First-principles data

r²SCAN run on HfMnNi4 [F-43m], (111) surface (remark: on the Mn side of (111), next to Hf, Mn and Ni) finished: DFT-r2SCAN reaction barrier for N2 dissociation starting from the free molecule and clean surface = 0.52 eV, N2 dissociation barrier relative to the adsorbed molecule at the r2SCAN level = 1.57 eV, r2SCAN TS energy for N2 dissociation relative to the gas-phase molecule and clean surface = 0.52 eV, EFS(N2 dissociation, adjacent fragments, r²SCAN) = -2.07 eV
r²SCAN run on ThYSi2 [Pmma, No. 51], (001) face (remark: on the Th side of (001)) finished: DFT-r2SCAN reaction barrier for N2 dissociation starting from the free molecule and clean surface = 0.00 eV
r²SCAN run on La3Ge2Si [Cmcm, No. 63], (010) face (remark: on (010), with the saddle 0.71 eV below the gas) finished: DFT-r2SCAN reaction barrier for N2 dissociation starting from the free molecule and clean surface = 0.00 eV
r²SCAN run on SnRu2La2 [C2/c, No. 15], (11-1) face (remark: on (11−1), with the saddle 0.24 eV below the gas) finished: DFT-r2SCAN reaction barrier for N2 dissociation starting from the free molecule and clean surface = 0.00 eV
r²SCAN run on V5S4 [I4/m, No. 87], (100) face (remark: on (100), next to V) finished: DFT-r2SCAN reaction barrier for N2 dissociation starting from the free molecule and clean surface = 1.68 eV, N2 dissociation barrier relative to the adsorbed molecule at the r2SCAN level = 2.41 eV, r2SCAN TS energy for N2 dissociation relative to the gas-phase molecule and clean surface = 1.680 eV, EFS(N2 dissociation, adjacent fragments, r²SCAN) = 0.67 eV
r²SCAN run on Mn3N [P6_322, No. 182], (11-21) face (remark: on (11−21), with the saddle 0.22 eV below the gas) finished: DFT-r2SCAN reaction barrier for N2 dissociation starting from the free molecule and clean surface = 0.00 eV
r²SCAN run on LaCuZn4 [P-6m2], (10-10) surface (remark: on the LaZn side of (10−10), next to La and Zn) finished: DFT-r2SCAN reaction barrier for N2 dissociation starting from the free molecule and clean surface = 0.01 eV, N2 dissociation barrier relative to the adsorbed molecule at the r2SCAN level = 0.73 eV, r2SCAN TS energy for N2 dissociation relative to the gas-phase molecule and clean surface = 0.01 eV, EFS(N2 dissociation, adjacent fragments, r²SCAN) = -1.54 eV
r²SCAN run on GaCoLa [Pnma, No. 62], (101) face (remark: on (101), with the saddle 0.28 eV below the gas) finished: DFT-r2SCAN reaction barrier for N2 dissociation starting from the free molecule and clean surface = 0.00 eV
r²SCAN run on SnRu2Sm2 [C2/c, No. 15], (11-1) face (remark: on (11−1), with the saddle 0.51 eV below the gas) finished: DFT-r2SCAN reaction barrier for N2 dissociation starting from the free molecule and clean surface = 0.00 eV
the study of a molecule's splitting in DFT (r2SCAN, on a path from the gas that only a learned potential relaxed) run on OsAc5S4 [I4/m, No. 87], (001) face (remark: on (001)) finished: DFT-r2SCAN reaction barrier for N2 dissociation starting from the free molecule and clean surface = 0.00 eV
r²SCAN run on InBa3O [Imma, No. 74], (010) face (remark: on the BaO side of (010), next to Ba and In) finished: DFT-r2SCAN reaction barrier for N2 dissociation starting from the free molecule and clean surface = 0.14 eV, N2 dissociation barrier relative to the adsorbed molecule at the r2SCAN level = 1.24 eV, r2SCAN TS energy for N2 dissociation relative to the gas-phase molecule and clean surface = 0.14 eV, EFS(N2 dissociation, adjacent fragments, r²SCAN) = -1.48 eV
r²SCAN run on Zn2CuNi12Ta [I4/mmm, No. 139], (111) face (remark: on (111), next to Ni and Ta) finished: DFT-r2SCAN reaction barrier for N2 dissociation starting from the free molecule and clean surface = 0.69 eV, N2 dissociation barrier relative to the adsorbed molecule at the r2SCAN level = 1.43 eV, r2SCAN TS energy for N2 dissociation relative to the gas-phase molecule and clean surface = 0.69 eV, EFS(N2 dissociation, adjacent fragments, r²SCAN) = 0.58 eV